{"compound": "Au2NiPd2Pt3", "space_group": "Fmm2", "method": "revPBE", "remark": "doubtful: it includes the strain energy of another functional's geometry", "mixing enthalpy with respect to Pmm2 Pt2PdAu and Pmm2 Ni2PdAu [meV/atom]": -11.89}